First-principles data

| crystal | space group | theory | result |
|---|---|---|---|
| MgCu2-type BaPt2 | - | r²SCAN | mean Bader charge (Ba) 1.25 e; mean Bader charge (Pt) -0.62 e |
| IrPd | Pmmn | r²SCAN | mean Bader charge (Ir) 0.00 e; mean Bader charge (Pd) 0.00 e |